DFT results

trigonal CuCo (P3m1), +0.5% isotropic strain within the (0001) plane by GGA-PBE → total magnetic moment per atom 0.8 μB/atom
MnSbO2F2 (C2/c) by PBE+U → total magnetic moment per atom 0.7 μB/atom
monoclinic SrEu₄Se₅ (C2/m) by PBE+U → total magnetic moment per atom 2.8 μB/atom
trigonal VMoS₃Te (P3m1) by HSEsol → total magnetic moment per atom 0.2 μB/atom
cubic PbV₃C (Pm3̄m) by GGA-PBE → total magnetic moment per atom 0.0 μB/atom
MnTe (P63/mmc) by WC → total magnetic moment per atom 0.9 μB/atom
Sr2HfRuO6 (P4/mmm) by r²SCAN → total magnetic moment per atom 0.2 μB/atom
hexagonal Sn₃AgEu₅ (P6₃/mcm) by PBE+U → total magnetic moment per atom 4.0 μB/atom